Calculated properties

[DFT (PBEsol)] In3IrSc4 (No. 123): mass density = 7.34 g/cc, E_compound − E_competing phases = 5 meV/atom, density of states at the Fermi level = 0.61 per eV per atom